DFT results

r2SCAN gives Ir₄Sc₄Y₃ in Immm a unscreened plasma energy of free electrons of 2.38 eV, a least unscreened plasma energy over polarisations of 1.86 eV, a lowest plasmon of 12.08 eV, a sunlight absorbed by an opaque piece of 47 %, a daylight through a 10 nm film of 31 % and a width of hyperbolic range of 0.00 eV.

r2SCAN gives In₃Zn₂Sr₂ in Cmcm a states at the Fermi level of 0.53 per eV per atom.